Calculated properties

| formula | space group | theory | calculated bandgap energy [eV] |
|---|---|---|---|
| In₂TeO₆ | P321, No. 150 | HSE06 | 3.09 |
| CsGaH4 | P42/nmc | HSE06 | 5.74 |
| Ir₂SrSi₂ | Fddd, No. 70 | r2SCAN | 0.00 |
| C24H24N2O2 | P-1 | r2SCAN+rVV10 | 0.92 |